First-principles data

When Ta2Rh2GaSb (space group I-42d) is calculated with r²SCAN (remark: signs depend on the cell's orientation), the piezoelectric modulus e14 is 0.31 C/m2 and the piezoelectric modulus e36 is 0.35 C/m2.